Calculated properties

α-Al2O3 (R-3c), Nb on Al's site, in its lowest form at each charge | DFT-r2SCAN (remark: the supercell may bias an open shell's anisotropy; not checked against measurements) | minimum principal component of the elastic dipole tensor, charge state +1, Fermi level at the valence band maximum (positive for expansion) 11.7 eV | intermediate principal value of the elastic dipole tensor (positive = expansive) for charge state +1, Fermi level at the VBM 14.3 eV | maximum principal elastic dipole, charge +1, EF − E_VBM = 0 (positive for expansion) 19.1 eV
a-Si3N4 slab terminated by NH2 (4.3 nm⁻²) and NH (4.3 nm⁻²), reaction [C2H3O2]* + Hf(NO3)4 → NO3* + [C2H3O2]Hf(NO3)3 at a full inhibitor layer of acetic acid (bound by AcOH + NH2* → C2H3O2* + NH3; 4.3 per nm²), cell footprint 1.16 nm² | r²SCAN+rVV10 (remark: not checked against measurements; from a constrained structure, not a true saddle; its edge-sharing tetrahedra may be unusually reactive; one patch of a glass that a learned potential made; the slab has a lower form) | ETS relative to the separated reactants 1.36 eV | activation barrier relative to the adsorbed state 2.71 eV
amorphous 1:1:4 indium-gallium-zinc oxide, Ga atom (bonded to 4 O; 3.51 Å from the defect) at an O vacancy (charge 0; the missing O was bonded to 4 Zn; nearest metals Zn at 1.7 Å, Zn at 1.8 Å, Zn at 2.0 Å, Zn at 2.1 Å and Zn at 2.8 Å) | LAK on r²SCAN geometries (remark: such values missed their lab check; a learned potential made the glass) | ⁷¹Ga quadrupolar coupling constant C_Q 17.0 MHz
HF-adsorbed fluorinated β-Ga2O3(010) (4.4 HF nm⁻², rearranged termination with terminal and bridging F), reaction HF(g) → HF(surface, split or whole), simulation cell with a 1.37 nm² cross-section parallel to the surface | rev-vdW-DF2//r²SCAN+rVV10 (remark: not checked against measurements; a rebuilt layer, which a real surface needn't reach) | mean energy change of the reaction on going from zero to this coverage -0.96 eV | average reaction energy from 2.9 per nm² to this coverage -0.95 eV
hydroxylated anatase TiO2(001) with 4.7 singly coordinated OH per nm², after adsorbing 1.6 HF per nm², removal of one surface atom as H2O(g), simulation cell with a 1.28 nm² cross-section parallel to the surface | RPBE//r²SCAN+rVV10 (remark: not checked against measurements; a rebuilt layer, which a real surface needn't reach; an upper bound) | removal energy at the easiest site found, with any ligands taken from the surface 0.40 eV
wurtzite-structure AlN containing 12.5 at.% calcium and 12.5 at.% hafnium relative to total cations, zero stress, one Al36Ca6Hf6N48 special quasirandom structure (SQS) | r²SCAN+rVV10 | volumetric mass density 4.385 g/cm3 | effective polar phonon wavenumber perpendicular to c 588 1/cm | ω_eff,∥ of the polar phonons (∥ c) 509 1/cm
hydroxylated α-cristobalite SiO2(101) (single silanols, 4.9 OH/nm²), band of the O-H stretch of OH bonded to Hf (the 2nd highest in wavenumber of 3 such; one mode per cell) at the reacting site before the step Hf-O-H* + SiCl4 → Hf-O-SiCl3* + HCl (earlier: HfCl4 binds at O-H and loses Cl as HCl, then H2O replaces the grafted group's Cl with OH, releasing HCl (three times)), cell covering 1.6 square nanometres | rev-vdW-DF2 | ⟨d⟩ of the stretching bonds 0.969 Å
SiI3CH3 adsorbed on Si-terminated PtSi(011) (axes b < a < c) | rev-vdW-DF2 (remark: this method missed its lab check on binding energies) | harmonic free energy of adsorption at 10 Pa and 200 °C 0.67 eV | harmonic free energy of adsorption at 10 Pa and 300 °C 0.94 eV | harmonic free energy of adsorption at 10 Pa and 400 °C 1.20 eV
amorphous InGaZnO4 (cooled at 3 K/ps), H atom (neighbours In at 1.70 Å (which has 3 O); nearest O at 2.77 and 2.80 Å) at interstitial H (charge -1; as H on metal; nearest metals In at 1.7 Å, Zn at 2.5 Å, Ga at 2.7 Å, Ga at 2.7 Å and Ga at 3.6 Å) | HSE06 on r²SCAN geometries (remark: such values missed their lab check, which had only other elements; a learned potential made the glass; usually not the lowest form at this charge; includes a lasting rearrangement of the glass) | C_Q (e²qQ/h) of ²H 0.069 MHz | electric-field-gradient (EFG) asymmetry η 0.02
OH-terminated amorphous HfO2 (6.7 OH nm⁻²), reaction O-H* + Hf(NMe2)4 → O-Hf(NMe2)3* + HNMe2 (Hf(NMe2)4 = tetrakis(dimethylamido)hafnium) at a full inhibitor layer of acetylacetone (enol) (bound by Hacac + OH* → C5H7O2* + H2O; 3.3 per nm²), 1.19 nm² surface unit cell, gas-phase pressure of 10 Pa | transition-state theory on rev-vdW-DF2//r²SCAN+rVV10 (remark: not checked against measurements; a surface atom is drawn up, over an unknown barrier; from a constrained structure, not a true saddle; one patch of a glass that a learned potential made; the top may be a constrained point on the way into the layer; the true top may be higher; with estimated vibrations) | log10(k/s⁻¹) from the adsorbed state at 250 °C -10.9
cuprite (cuprous oxide), Bi replacing Cu (Bi_Cu) | G0W0@r²SCAN + r²SCAN relaxation energies (remark: spin-orbit coupling matters here, and is left out; not converged with the cell's size; not checked against measurements) | double donor level (2+/+) above Ev 0.04 eV
Li2IrIn (F-43m, cubic), at the r2SCAN equilibrium geometry | PBEsol + Boltzmann transport with a constant mean free path (remark: the same calculation in r2SCAN missed its lab check; the mean Hall coefficient's sign depends on the scattering that is assumed) | 295 K ordinary Hall coeff. (low field, − for electrons, + for holes) -0.576 ×10⁻¹⁰ m³/C
isolated neutral Cr–Rh diatomic system, different orbitals for different spins, lowest state found | scalar-relativistic r²SCAN (remark: spin-contaminated, so the true ground state's may differ) | excess of α over β electrons at an interatomic distance of 1.8 Å 3 | excess of α over β electrons at an interatomic distance of 2 Å 3
gaseous P(SH), name: (sulfanyl)phosphorus | ωB97M-V//ωB97X-D3(BJ) | weight of P-centered 3p orbitals in the relaxed anion's excess-electron orbital 91 % | weight of H-centered 1s orbitals in the relaxed anion's excess-electron orbital 4 % | RMS orbital radius of the additional electron in the relaxed negative ion 1.8 Å
reaction Cu(cod)* → Cu(cyclo[CH2CH2CHCHCH2CHCHCH])* + H* on Al-terminated θ-CuAl2(001), cod: 1,5-cyclooctadiene | RPBE//rev-vdW-DF2 (remark: this method puts whole depositions too far uphill) | reaction energy with each species adsorbed separately 0.19 eV
aqueous-phase [Co(CH2N5)(OH)(H2O)3], trigonal bipyramidal, quartet, ligand bound by 1 ring N; ligand, in any protonation state: 5-aminotetrazolate | ωB97M-V/SMD//B3LYP-D4 with no outer waters | Wiberg bond order of the Co–N(ring) bond 0.25 | Wiberg bond index (WBI) between Co and the hydroxo ligand 0.40 | WBI_min(Co–OH2) 0.11 | maximum Co–OH₂ Wiberg bond index 0.17
isolated neutral Ca–Cs diatomic system, lowest state found, impact parameter b = 0, vs. Ecm | scalar-relativistic ωB97M-V (remark: not checked against measurements) | minimum internuclear distance at a collision energy of 1000 eV 0.611 Å | minimum internuclear distance at a collision energy of 3000 eV 0.4207 Å
4H-silicon carbide, B replacing Si (B_Si), ground-state structure at each charge state q | DFT-HSE06 (remark: it may have changed its form; not checked against measurements) | change in defect formation energy at -2% biaxial strain in the (001) plane for charge state 0 -370 meV
dissociation of adsorbed SiCl2OCH3 into adsorbed CH3O and SiCl2 on the Si-terminated TaSi2(10-12) surface | optB88-vdW//rev-vdW-DF2 (remark: not checked against measurements) | reaction energy with each species adsorbed separately 0.29 eV
anyuiite (AuPb2), at the r2SCAN equilibrium geometry | DFT-HSE06 | specific Sharvin conductance, (001) plane 0.462 ×10¹⁵ S/m² | specific Sharvin conductance, (100) plane 0.502 ×10¹⁵ S/m² | specific Sharvin conductance, (110) plane 0.521 ×10¹⁵ S/m² | specific Sharvin conductance, (101) plane 0.477 ×10¹⁵ S/m² | specific Sharvin conductance, (111) plane 0.497 ×10¹⁵ S/m²
Cl at the Σ19 (116)[1-10] symmetric tilt grain boundary in bcc Mo, interstitial, 1.63 solute atoms per nm² | r²SCAN + Landauer transport (remark: this method missed its lab check on pure metals' clean boundaries; may not be converged) | segregation-induced change in GB specific resistance 0.079 fΩ m² | resistance-area product 0.930 fΩ m² | average electron reflection coefficient 53.4 % | G/A (Landauer) 0.5744 ×10¹⁵ S/m²
layered hexagonal (held flat) AlN with Sc on 25% of the cation sites, stress-free, one quasi-random Al36Sc12N48 cell | r²SCAN+rVV10 | cell length a 3.393 Å | c lattice parameter 4.248 Å
a Si dangling bond (backed by two C and one N) near the interface of nitrided SiO2 on 4H-SiC(11-20), 0.6 Å into the 4H-SiC from interface 2, total charge 0, reaction: Si• + NH3 → Si-NH2 + H | RPBE + transition-state theory with a kT/h prefactor (remark: one path at one site in one model; the bonds that change differ from those named; not checked against measurements) | log10 kf (kf in s⁻¹, ZPE-corrected) at 125 °C -6.4 | log10 kf (kf in s⁻¹, ZPE-corrected) at 400 °C 1.7 | log10(k_rev/s⁻¹) with zero-point energy correction at 125 °C 7.6 | log10(k_rev/s⁻¹) with zero-point energy correction at 400 °C 10.0
Li2PtIn (F-43m, cubic) | RPBE | cell length a 6.4487 Å
reaction Al(C2H5)* → Al* + C2H5* on Al/Sc-terminated Al3Sc(111) precovered with 13.8 Al per nm², 1.16 nm² of surface per periodic cell | RPBE//rev-vdW-DF2 (remark: this method puts whole depositions too far uphill) | reaction energy with each species adsorbed separately 0.58 eV
the reaction Ta(NH)F2* → TaNF2* + H* on N-terminated ε-TaN(10-11) | harmonic transition-state theory on RPBE//rev-vdW-DF2 | log₁₀ of the forward rate constant kf (s⁻¹) at 200 °C 3.8 | log₁₀ of the forward rate constant kf (s⁻¹) at 300 °C 5.5 | log₁₀ of the forward rate constant kf (s⁻¹) at 400 °C 6.6 | log10 of the reverse rate coefficient in s⁻¹ per surface site at 300 °C, for unit coverages of the reacting species -0.9
amorphous 2:1:2 indium-gallium-zinc oxide, In atom (bonded to 5 O and 1 H; to 6 O without the defect; 2.24 Å from the defect) at an O vacancy holding one H (charge +1; as H on metal; the missing O was bonded to 2 In and 2 Zn; nearest metals Zn at 1.8 Å, Zn at 1.9 Å, In at 2.2 Å, In at 2.6 Å and Ga at 3.4 Å) | HSE06 on r²SCAN geometries (remark: such values missed their lab check, which had only other elements; a learned potential made the glass) | ¹¹⁵In nuclear quadrupole coupling constant (C_Q) -217 MHz
amorphous HfO2 on amorphous SiO2, Si atom (bonded to 3 O at 1.69 to 1.78 Å; 1.5 Å from the defect's centre; 2.1 Å into the amorphous SiO2 from the interface) at an O vacancy (charge -1; spin moment 1 μB; 3.1 Å into the amorphous SiO2 from the interface) in a stack | PBEsol ΔSCF on HSE06 geometries (remark: atoms' shifts narrowly missed their lab check; one small model of the interface; the mean of any spin-split line; the frozen core made Si's shifts 12% too large in test molecules; not converged with the cell's size) | EB(Si 2p, with defect) − EB(Si 2p, same atom without defect) -2.30 eV
Si44N62H26 model of a-SiN:H with 20% hydrogen content, one H2 molecule, transition-state structure in the ring of 8 Si and 8 N forming one cell's limiting constriction, whose centre lies 1.86 Å from the nearest atom of the undistorted network, shortest contact 1.91 Å from guest H to host N | r²SCAN+rVV10 (remark: the glass is a bond-switching model) | highest harmonic vibrational wavenumber of the guest in the rigid glass 4340 1/cm | 2nd highest harmonic frequency of the guest (host atoms fixed) 840 1/cm | guest harm. vib. freq. (3rd highest, glass fixed) 650 1/cm | guest harm. vib. freq. (4th highest, glass fixed) 620 1/cm | guest harm. vib. freq. (5th highest, glass fixed) 490 1/cm
gas-phase electron-impact dissociative ionization e + AlF(OH) → AlF⁺ + OH + 2e | r²SCAN-D4//ωB97X-D3(BJ) (remark: not checked against measurements) | thermochemical threshold at 0 K 12.92 eV
LuNiSn (Pnma), r2SCAN structure, axes b < a < c | DFT-PBEsol | specific Sharvin conductance, (111) plane 0.481 ×10¹⁵ S/m²
bare Ru(0001) versus amorphous HfO2 with 6.7 OH per nm², initial uptake of (cyclopentadienyl)tris(dimethylamido)hafnium after the inhibitor bis(dimethylamino)dimethylsilane (100 Pa; a full layer wherever it stays), precursor at 10 Pa | transition-state theory on optB88-vdW//r²SCAN+rVV10 (no better than guessing on published processes) (remark: r2SCAN+rVV10 missed its lab check on sticking probabilities; first steps on ideal surfaces, not a film's selectivity; one patch of a glass that a learned potential made; this approach missed its lab check on selectivity; uptake on HfO2 is rough; uptake on Ru(0001) may be too high) | base-10 logarithm of the uptake rate on Ru(0001) relative to HfO2 at 150 °C 11.7 | base-10 logarithm of the uptake rate on Ru(0001) relative to HfO2 at 250 °C 9.5 | base-10 logarithm of the uptake rate on Ru(0001) relative to HfO2 at 350 °C 8.0